Task: estimate the revPBE result for orthorhombic Cu3Cl2Br in Immm, #71.
Answer: calculated smallest direct gap 0.850 eV